1. chalcopyrite AgAlSe2 (I-42d), -0.5% uniaxial strain along [001]: GGA-PBEsol median photon energy hν for optical transitions 4.918 eV, E_strained − E_unstrained 0.060 meV per atom, uniaxial stress (+ tensile, − compressive) -0.147 GPa
2. SnCdSSe (P2/m), -2.4% biaxial strain in the (001) plane: HLE17 median photon energy hν for optical transitions 3.590 eV